DFT results

RPBE predicts that Co6/Rh(111) (lowest total energy among the structures sampled, no cluster-surface reaction) (remark: the same calculation in r2SCAN+rVV10 missed its lab check) has a per-atom dissociation energy of the supported cluster into isolated adatoms of 0.57 eV, a dissociation energy for loss of one atom as an isolated adatom of 0.84 eV, a ΔE per atom relative to bulk metal of 0.59 eV, a mean adsorption energy per atom relative to free atoms (positive = exothermic) of 3.76 eV, a fragmentation energy into adsorbed clusters of 4 and 2 atoms of 1.34 eV and a fragmentation energy into adsorbed clusters of 3 and 3 atoms of 0.99 eV.
r2SCAN+rVV10 predicts that HCl/F-covered AlN(0001), 3 F per 4 top Al (molecular adsorption, coverage 1.00 nm⁻²) (remark: the slab has an unscreened polarization field; at best metastable, as a reacted form is lower in r2SCAN+rVV10; a bond of the surface opens) has a d_min(Cl_ads-Al_surf) of 2.31 Å, a minimum H-bond length, adsorbate Cl-H···F (H···acceptor distance) of 1.35 Å and a largest change in Cl–H bond distance upon adsorption of 0.129 Å.
scalar-relativistic r2SCAN predicts that an isolated pair of neutral Cl and Ta atoms (lowest electronic state found, classical scattering by the repulsive part of the potential, by centre-of-mass energy) (remark: not checked against measurements) has a transport cross-section σtr at E = 100 eV of 4.12 Å², a transport cross-section σtr at E = 300 eV of 2.55 Å², a transport cross-section σtr at E = 1000 eV of 1.35 Å² and a transport cross-section σtr at E = 3000 eV of 0.698 Å².
rev-vdW-DF2//r2SCAN+rVV10 gives the reaction O(surface) + 1/2 S2(g) → S(surface) + 1/2 O2(g) on rearranged form of bare β-Ga2O3(010), after replacing 5.1 O per nm² by S (cell area 1.37 nm²) (remark: not checked against measurements) an average reaction energy from zero to this coverage of 0.70 eV.
r2SCAN+rVV10 predicts that Sc-doped Pbcn Hf0.5Zr0.5O2 (6.25 cat.% Sc) with compensating O vacancies on 1.56% of O sites (on a (001) polar-phase template at -3% epitaxial strain, in its own energetically favored orientation, one Hf15Zr15Sc2O63 quasirandom configuration) has a cell volume normalised by the number of cation sites of 35.83 Å3 and a σin-plane, mean (+ tensile, − compressive) of -7.0 GPa.
r2SCAN predicts that a Ga atom (bonded to 5 O; to 4 O without the defect; 2.63 Å from the defect) at interstitial H (charge -1; as a hydroxyl; nearest metals Ga at 2.6 Å, Ga at 2.6 Å, In at 2.8 Å, Ga at 3.1 Å and Ga at 3.1 Å) in amorphous InGaO_x (In/Ga = 1/5) (remark: such values missed their lab check; a learned potential made the glass; metals trap two of the electrons, and in HSE06 such forms are almost never as stable as charge +1) has a ⁷¹Ga C_Q of -19.0 MHz and an EFG asymmetry parameter η of 0.77.
PBEsol + Boltzmann transport gives H/RuAl(110), CsCl-type substrate, H coverage of 8.0 atoms/nm² after random deposition and anneal (averaged over 2 configurations, surface cell area 101 Å²) (remark: the same calculation in r2SCAN missed its lab check on pure metals) a drift-momentum loss fraction 1 − p on electron scattering (specular = 0) of 0.558, a resistivity increase due to surface scattering times film thickness, per surface, for thick films, averaged over the direction of current flow of 6.06 μΩ cm nm, a surface-scattering contribution to the resistivity–thickness product per surface, thick-film limit, current along [001] of 2.31 μΩ cm nm and a surface-scattering contribution to the resistivity–thickness product per surface, thick-film limit, current along [1-10] of 9.83 μΩ cm nm.
scalar-relativistic PBE0 predicts that the Mo–Bi pair (neutral atoms, isolated) (lowest state identified, spin-unrestricted SCF) (remark: unlike r2SCAN's) has an excess of α over β electrons at an interatomic distance of 0.5 Å of 3.